Simulation summary

formula	symmetry	system	functional	remark	result
Ni substitutional at the S site of freestanding single-layer 2H-MoS2	-	-	rev-vdW-DF2	such values missed their lab check	transition level above valence band (+1/0) -0.26 eV; transition level below conduction band (+1/0) 1.99 eV; transition level relative to the vacuum level (+1/0) -6.42 eV; transition level above valence band (0/-1) 1.75 eV; transition level below conduction band (0/-1) -0.03 eV; transition level relative to the vacuum level (0/-1) -4.41 eV
an adatom of H on free-standing monolayer 1T-PtSe2	-	-	r2SCAN+rVV10	such values missed their lab check	transition level above valence band (+1/0) 0.50 eV; transition level below conduction band (+1/0) 1.07 eV; transition level relative to the vacuum level (+1/0) -5.45 eV; transition level above valence band (0/-1) 1.51 eV; transition level below conduction band (0/-1) 0.06 eV; transition level relative to the vacuum level (0/-1) -4.44 eV
InGaZnO4	P2/m	W on In's site next to interstitial H, with its cations ordered, on the In site with 6 O neighbours at a mean 2.19 Å, net spin 1 μB at charge +3 and 2 μB at charge +2	DFT (r2SCAN)	the pair isn't bound at some charges; this method missed its lab check	transition level above valence band (+3/+2) 1.57 eV; transition level below conduction band (+3/+2) 0.22 eV
ordered In0.125Al0.875N	Cm	substitutional Ta on the Al site (Ta(Al)), chemically ordered alloy, 4b site, 4 N neighbors, mean bond length 1.90 Å	r2SCAN with HSE06 band edges	spin-orbit coupling matters here, and is left out; less sure for a partly filled d or f shell; the host's gap may be too narrow	transition level above valence band (+2/+1) 3.22 eV; transition level below conduction band (+2/+1) 1.31 eV; transition level above valence band (+1/0) 3.93 eV; transition level below conduction band (+1/0) 0.60 eV
o-HfO2	Pca21	Si–vacancy defect pair (Si(Hf)–V(O)), most stable geometry for each charge state	DD-r2SCAN	its two charges lie on unlike sites or axes; not checked against measurements	transition level above valence band (+2/+1) 4.45 eV; pressure coefficient of the transition level's height above the valence band (+2/+1) -43 meV/GPa; pressure coefficient of the transition level's depth below the conduction band (+2/+1) 55 meV/GPa
cubic SrTiO3	-	substitutional C on the Sr site (C(Sr))	r2SCAN with HSE06 band edges	the host's gap is unsure	transition level above valence band (+2/0) 3.21 eV; transition level below conduction band (+2/0) 0.12 eV
alpha-quartz SiO2	-	B–vacancy defect pair (B(Si)–V(O)), M_tot = 0 μ_B at q = +1, M_tot = 1 μ_B at q = 0, metastable state at q = 0	DD-r2SCAN	-	transition level above valence band (+1/0) 6.90 eV; transition level below conduction band (+1/0) 3.68 eV
single interstitial Ru atom in a-HfO2	-	ground-state site in each structural model, averaged over models	PBEsol on r2SCAN geometries	not checked against measurements; a learned potential made the glass; this method may prefer other sites	transition level above valence band (+4/+3) 0.91 eV